DFT-HSE06 gives BaSrAlNbO6 (F-43m) (remark: doubtful: it includes the strain energy of another functional's geometry) a mixing enthalpy with respect to Fm-3m Sr2AlNbO6 and Fm-3m Ba2AlNbO6 of 7.44 meV atom⁻¹.